B on S's site in free-standing monolayer 1T-HfS2 by rev-vdW-DF2 (remark: a shallow level, mostly set by the cell's size; depends on the cell's size; such values missed their lab check) => (+/0) thermodynamic transition level above the valence band edge 0.98 eV, (+/0) thermodynamic transition level below the conduction band edge 0.24 eV, ε(+1/0) − E_vac -5.54 eV
amorphous InGaZnO4 (quenching rate = 3 K/ps) with one O atom replaced by N, on the oxygen site formerly bound to gallium at 1.85 Å, zinc at 1.96 Å and indium at 2.16 and 2.38 Å by HSE06 (remark: a learned potential made the glass; not checked against measurements, and a related check on crystals missed; one site in one model) => (+/-) thermodynamic transition level above the valence band edge 1.27 eV
interstitial Mo inside the layer in free-standing monolayer 2H-MoSe2 by rev-vdW-DF2 (remark: the same atoms are lower as another defect; such values missed their lab check) => (+/0) thermodynamic transition level above the valence band edge 0.32 eV, (+/0) thermodynamic transition level below the conduction band edge 1.17 eV, ε(+1/0) − E_vac -5.21 eV, (0/-) thermodynamic transition level above the valence band edge 1.47 eV, (0/-) thermodynamic transition level below the conduction band edge 0.02 eV, ε(0/-1) − E_vac -4.06 eV
interstitial O in amorphous In-Ga oxide (In:Ga = 2:1), at a site where it rests at charge 0 as a peroxide ion, with O bonded to In at 2.12 Å, In at 2.19 Å, and O bonded to In at 2.22 Å, In at 2.25 Å, In at 2.35 Å by r2SCAN (remark: a learned potential made the glass; not checked against measurements, and a related check on crystals missed; one site in one model) => (0/2-) thermodynamic transition level above the valence band edge 0.90 eV